{"compound": "AsOF", "space_group": "P2₁", "system": "Hᵢ[0] defect, supercell of 36 atoms", "method": "rVV10", "largest shift of a host atom [Å]": 0.961}